gas-phase dissociative ionization e⁻ + HfCl2(NMe2) → HfCl2 + NMe2⁺ + 2 e⁻
functional: PBE0-D3(BJ)//ωB97X-D3(BJ)
remark: not checked against measurements; a ground state's spin is unsure; the ion is taken intact, though it has a lower isomer
thermochemical threshold energy at 0 K: 12.79 eV

gas-phase dissociative ionization e⁻ + AlHMeCl → AlHCl + CH3⁺ + 2 e⁻
functional: ωB97M-V//ωB97X-D3(BJ)
remark: not checked against measurements
thermochemical threshold energy at 0 K: 13.35 eV

gas-phase dissociative electron attachment e⁻ + SiMe3(dmp) → SiMe3 + dmp⁻, dmp: 3-dimethylaminopropyl
functional: PBE0-D3(BJ)//ωB97X-D3(BJ)
remark: not checked against measurements
thermochemical threshold energy at 0 K: 3.75 eV

reaction SiOBr2(g) + e⁻ → SiBr2⁻(g) + O(g)
functional: PBE0-D3(BJ)//ωB97X-D3(BJ)
remark: not checked against measurements
thermochemical threshold energy at 0 K: 3.77 eV

the gas-phase dissociative ionization e⁻ + AlMe2(AsH3) → AlMe(AsH3) + CH3⁺ + 2 e⁻
functional: B2GP-PLYP-D3(BJ)//ωB97X-D3(BJ)
remark: not checked against measurements
thermochemical threshold energy at 0 K: 11.82 eV

gas-phase ion-pair formation e⁻ + HfPh(OMe)3 → HfPh(OMe)2⁺ (rearranged) + OCH3⁻ + e⁻
functional: PBE0-D3(BJ)//ωB97X-D3(BJ)
remark: not checked against measurements
thermochemical threshold energy at 0 K: 9.39 eV

electron-attachment-induced cleavage of vapor-phase LaOBr into neutral LaO and the atomic bromine anion
functional: CCSD(T)//ωB97X-D3(BJ)
remark: not checked against measurements
thermochemical threshold energy at 0 K: 0.93 eV

the gas-phase dissociative electron attachment e⁻ + RuCpEt(CO) → RuCp(CO)⁻ + C2H5
functional: r2SCAN-D4//ωB97X-D3(BJ)
remark: not checked against measurements
thermochemical threshold energy at 0 K: 1.52 eV